DFT results

Within HISS, the nitrogen-vacancy–fluorine complex near the interface of Al$_2$O$_3$-capped Al$_{0.25}$Ga$_{0.75}$N(0001) (1.5 Å into the Al0.25Ga0.75N from interface 1, the Ga face, (0001), of Al0.25Ga0.75N against Al2O3) (remark: one site in one model; the same calculation in HSE06 missed its lab check) is found to have a transition level above valence band of Al0.25Ga0.75N (+2/0) of 2.97 eV.

Within HSE06, substitutional Al on the Si site near the interface of Si$_3$N$_4$ on the polar faces of Al$_{0.25}$Ga$_{0.75}$N (2.6 Å into the amorphous Si3N4 from interface 1, the metal face, (0001), of Al0.25Ga0.75N against Si3N4, at a site bonded to 4 N) (remark: one site in one model; involves a charge at which the stack's own anions bond to each other; the defect moves or rebonds away from this site; not converged with the cell's size; this method missed its lab check) is found to have a transition level above valence band of Al0.25Ga0.75N (+2/+1) of 1.07 eV, a transition level below conduction band of Al0.25Ga0.75N (+2/+1) of 2.65 eV, a transition level above valence band of amorphous Si3N4 (+2/+1) of 0.44 eV, a transition level below conduction band of amorphous Si3N4 (+2/+1) of 4.01 eV, a transition level above valence band of Al0.25Ga0.75N (+1/-1) of 1.15 eV and a transition level below conduction band of Al0.25Ga0.75N (+1/-1) of 2.57 eV.

an O vacancy close to the SiO$_2$/Al$_{0.25}$Ga$_{0.75}$N interface for the two polar orientations of Al$_{0.25}$Ga$_{0.75}$N (1.0 Å into the amorphous SiO2 from interface 1, the metal face, (0001), of Al0.25Ga0.75N against SiO2, at a site bonded to 1 Al + 1 Si) was studied in TASK (remark: one site in one model; the same calculation in HSE06 missed its lab check), where its transition level above valence band of Al0.25Ga0.75N (0/-2) equals 3.68 eV.